Simulation summary

With r2SCAN with spin–orbit coupling, we obtain for free holes in STeZn2 (space group #115) a maximum S²σ/τ at room temperature for abs(S) ≥ 100 μV/K of 3.1 ×10¹⁰ W/(m K² s).
Calculations on n-type carriers in Al6CrO16Sr4 (space group #119) with r2SCAN with spin–orbit coupling (remark: The electrons are so heavy that they may hop rather than move in bands, which the calculation assumes) yield a thermoelectric power at 900 K and a carrier density of 1e+18 cm⁻³ of -741 uV/K, a thermoelectric power at 900 K and a carrier density of 1e+19 cm⁻³ of -542 uV/K, a thermoelectric power at 900 K and a carrier density of 1e+20 cm⁻³ of -343 uV/K and a thermoelectric power at 900 K and a carrier density of 1e+21 cm⁻³ of -134 uV/K.
With r2SCAN, we obtain for AsCuO6Rh (space group #163) an rms displacement of Cu along c at 298 K of 0.080 angstrom, a Cu RMS displacement ⊥ c at 298 K of 0.069 angstrom, an rms displacement of Rh along c at 298 K of 0.065 angstrom, a Rh RMS displacement ⊥ c at 298 K of 0.057 angstrom, an rms displacement of As along c at 298 K of 0.069 angstrom and an As RMS displacement ⊥ c at 298 K of 0.063 angstrom.
With r2SCAN+rVV10, we obtain for In2Se2Te (space group #109) a theoretical smallest direct band-gap energy E_g,dir of 1.77 eV and a theoretical E_g (with SOC) of 1.61 eV.
Calculations on B3Ba2O9ScZn (space group #2) with r2SCAN yield a single-axis rms displacement u_rms (Ba, 0 K) of 0.037 angstrom, a single-axis rms displacement u_rms (Zn, 0 K) of 0.045 angstrom, a single-axis rms displacement u_rms (Sc, 0 K) of 0.041 angstrom, a single-axis rms displacement u_rms (B, 0 K) of 0.053 angstrom and a single-axis rms displacement u_rms (O, 0 K) of 0.060 angstrom.
Calculations on bismuth iron chromium oxide (space group #146) with r2SCAN+U and HSE06 yield a wavenumber of the most intense infrared band of 273 cm-1, an IR intensity of the most intense mode of 1838 km/mol, a combined IR intensity of all vibrational modes of 11569 km/mol and a highest polar LO phonon frequency of 677 cm-1.
With r2SCAN, we obtain for K2ThF6 (space group P-62m) (at 300 K) a median MFP of heat-carrying phonons of 7.6 nm, a median v_g of heat-carrying phonons of 2.4 km s⁻¹ and a median heat-carrier lifetime of 3.2 ps.
Calculations on CaInRh (space group #62) with r2SCAN yield a thermal pressure slope ∂P_th/∂T along a at room temperature of 2.8 MPa/K, a thermal pressure coefficient along the b axis at room temperature of 2.8 MPa/K and a thermal pressure coefficient along the c axis at room temperature of 3.0 MPa/K.